DFT results

Compound & Symmetry & Case & Method & Remark & Result \\
\hline
trigonal In3NiPt2La3 & P31m, no. 157 & V_In (q = 0), 27-site supercell & SOGGA & doubtful: the average over energy may be far from the value at the Fermi level itself, and can even change the other way & DOS within ~0.4 eV of E_F 0.702 states/eV per atom \\
tetragonal Ga5InP6 & P-4m2, no. 115 & Ga_P (q = 0) (site 2 of 3), 24-site supercell & HSE06 & - & calculated energy of the lowest unoccupied state relative to the highest occupied state 0.000 eV \\